Bi$_{6}$GaNb$_{3}$O$_{18}$ (space group P1, #1) was studied in r2SCAN, where its energy above hull equals 5 meV/atom, its cohesive energy equals 5.12 eV/atom, its density equals 8.24 g/cm³ and its formation energy with spin-orbit coupling equals -1.912 eV/atom.
KCuHg$_{2}$Cl$_{8}$ (space group P$\bar{1}$, #2) was studied in r²SCAN+rVV10, where its nearest neighbours (Cu–Cl) equals 2.18 Å, its nearest neighbours (Hg–Cl) equals 2.32 Å and its nearest neighbours (K–Cl) equals 3.02 Å.
CH$_{3}$O$_{3}$ (space group P2$_{1}$/c, #14) was studied in r²SCAN+rVV10, where its theoretical band gap equals 3.82 eV.
Within r²SCAN+rVV10, SrAs (space group P-6m2) is found to have an energy of formation of -1.27 eV/atom.
AuRhTe$_{4}$ (space group P2/m, #10) was studied in r²SCAN+rVV10, where its mean Bader charge (Au) equals -0.27 e, its mean Bader charge (Rh) equals -0.16 e and its mean Bader charge (Te) equals 0.11 e.
Within r2SCAN, Sr$_{2}$PH (space group P2$_{1}$/c, #14) is found to have a volume of 24.9 Å³/atom.
Within r2SCAN, Rb$_{2}$NaAmF$_{6}$ (space group I4/m, #87) is found to have a distance to the next valence band of its spin of 0.26 eV.
La$_{3}$Pd$_{2}$CuAl$_{3}$ (space group P$\bar{6}$2m, #189) was studied in r2SCAN, where its bulk modulus equals 79 GPa.
Within HSE06, Na$_{3}$Sr$_{3}$TcO$_{8}$ (space group R$\bar{3}$m, #166) is found to have a theoretical band gap of 1.78 eV.
Ba$_{2}$Au$_{4}$InBi$_{3}$ (space group P$\bar{4}$m2, #115) was studied in r²SCAN+rVV10, where its mean Bader basin volume (Ba) equals 28.2 Å³, its mean Bader basin volume (Au) equals 28.0 Å³, its mean Bader basin volume (In) equals 24.4 Å³ and its mean Bader basin volume (Bi) equals 28.5 Å³.
Within r²SCAN+U, Tb$_{2}$Co(SO$_{4}$)$_{2}$(TeO$_{3}$)$_{2}$ (space group P$\bar{1}$, #2) is found to have an electron mass (along a) of 20 m_e.
Within r²SCAN+rVV10, RbAgAl$_{2}$Br$_{8}$ (space group P$\bar{3}$, #147) is found to have a mean electron mass of 0.37 m_e.
ZnIn$_{2}$ (space group Fm$\bar{3}$m, #225) was studied in r2SCAN, where its volume equals 23.3 Å³/atom.
Within r2SCAN, SrNi2Cu4 (space group I4/mmm) is found to have a volume of 14.0 Å³/atom.
Within r2SCAN, Sc6NiRu (space group I4/mmm) is found to have a mean spins with what they induce (Ni) of 0.73 μB.
Ba2CuOsO6 (space group I4/mmm) was studied in r²SCAN+U, where its permittivity at 633 nm (ε1) equals 7.2 and its permittivity at 633 nm (ε2) equals 1.1.